Simulation summary

Within rSCAN, ordered SrTe<sub>0.25</sub>S<sub>0.75</sub> (space group Pm-3m) (remark: doubtful: it includes the strain energy of another functional's geometry) is found to have an energy of mixing from SrS and SrTe in the Fm-3m structure of 88.66 meV/atom.